First-principles data

With r2SCAN, we obtain for tetragonal LiLuOSe [P4/nmm, #129] a Se 4p PDOS per atom integrated over occupied states of 5.1 and a VBM-referenced center of mass of the occupied Se 4p partial DOS of -1.64 eV. With r2SCAN+rVV10, we obtain for monoclinic C13H16O4 [P21, #4] a C 2p PDOS per atom integrated over occupied states of 2.8, a VBM-referenced center of mass of the occupied C 2p partial DOS of -4.59 eV, a H 1s PDOS per atom integrated over occupied states of 0.7, a VBM-referenced center of mass of the occupied H 1s partial DOS of -4.83 eV, an O 2p PDOS per atom integrated over occupied states of 4.5 and a VBM-referenced center of mass of the occupied O 2p partial DOS of -3.73 eV. With r2SCAN+rVV10, we obtain for monoclinic La4IrPSe2 [P2/m, #10] a La 5d PDOS per atom integrated over occupied states of 2.0, an E_F-referenced center of mass of the occupied La 5d partial DOS of -3.01 eV, a La 4f PDOS per atom integrated over occupied states of 0.2, an E_F-referenced center of mass of the occupied La 4f partial DOS of -2.47 eV, an Ir 5d PDOS per atom integrated over occupied states of 8.0 and an E_F-referenced center of mass of the occupied Ir 5d partial DOS of -2.72 eV. Calculations on tetragonal intermetallic NbPd9Bi2 [P4/mmm, #123] with r2SCAN yield a Bi 6p PDOS per atom integrated over occupied states of 3.1 and an E_F-referenced center of mass of the occupied Bi 6p partial DOS of -4.22 eV. With r2SCAN+rVV10, we obtain for triclinic La5C2I9 [P-1, #2] a La 5d PDOS per atom integrated over occupied states of 1.8, a La 4f PDOS per atom integrated over occupied states of 0.2, a VBM-referenced center of mass of the occupied La 4f partial DOS of -1.93 eV, a C 2p PDOS per atom integrated over occupied states of 3.0, a VBM-referenced center of mass of the occupied C 2p partial DOS of -2.60 eV and an I 5p PDOS per atom integrated over occupied states of 5.3. Calculations on Sc2GaP [Cmcm] with r2SCAN yield a P 3p PDOS per atom integrated over occupied states of 4.1 and an E_F-referenced center of mass of the occupied P 3p partial DOS of -2.93 eV. With r2SCAN, we obtain for trigonal PbInGaF6 (lead indium gallium fluoride) [P312, #149] a F 2p PDOS per atom integrated over occupied states of 5.6 and a VBM-referenced center of mass of the occupied F 2p partial DOS of -3.81 eV. With r2SCAN, we obtain for EuCdP2O7 [P-1] a P 3p PDOS per atom integrated over occupied states of 1.0, an E_F-referenced center of mass of the occupied P 3p partial DOS of -9.29 eV, an O 2p PDOS per atom integrated over occupied states of 4.8 and an E_F-referenced center of mass of the occupied O 2p partial DOS of -7.15 eV. With r2SCAN+rVV10, we obtain for monoclinic Cs2Ag2Ni(SCN)6·2H2O [P21/c, #14] a C 2p PDOS per atom integrated over occupied states of 2.1, a VBM-referenced center of mass of the occupied C 2p partial DOS of -4.58 eV, an O 2p PDOS per atom integrated over occupied states of 5.0, a VBM-referenced center of mass of the occupied O 2p partial DOS of -5.45 eV, a N 2p PDOS per atom integrated over occupied states of 3.7 and a VBM-referenced center of mass of the occupied N 2p partial DOS of -3.98 eV. With r2SCAN+U, we obtain for trigonal CoInTeO6 [P312, #149] a Te 5s PDOS per atom integrated over occupied states of 0.7, a VBM-referenced center of mass of the occupied Te 5s partial DOS of -9.72 eV, a Te 5p PDOS per atom integrated over occupied states of 1.2, a VBM-referenced center of mass of the occupied Te 5p partial DOS of -5.77 eV, an O 2p PDOS per atom integrated over occupied states of 5.0 and a VBM-referenced center of mass of the occupied O 2p partial DOS of -3.05 eV. Calculations on hexagonal intermetallic Ca3AgAl3Sn2 [P-62m, #189] with r2SCAN yield an Ag 4d PDOS per atom integrated over occupied states of 9.7, an E_F-referenced center of mass of the occupied Ag 4d partial DOS of -5.58 eV, an Al 3p PDOS per atom integrated over occupied states of 2.5, an E_F-referenced center of mass of the occupied Al 3p partial DOS of -3.01 eV, a Sn 5s PDOS per atom integrated over occupied states of 1.5 and an E_F-referenced center of mass of the occupied Sn 5s partial DOS of -7.58 eV. With r2SCAN, we obtain for trigonal BaPdPtO6 (barium palladium platinum oxide) [P312, #149] a Ba 5p PDOS per atom integrated over occupied states of 5.9, a VBM-referenced center of mass of the occupied Ba 5p partial DOS of -10.79 eV, a Pd 4d PDOS per atom integrated over occupied states of 7.7, a VBM-referenced center of mass of the occupied Pd 4d partial DOS of -4.10 eV, a Pt 5d PDOS per atom integrated over occupied states of 7.2 and a VBM-referenced center of mass of the occupied Pt 5d partial DOS of -4.82 eV.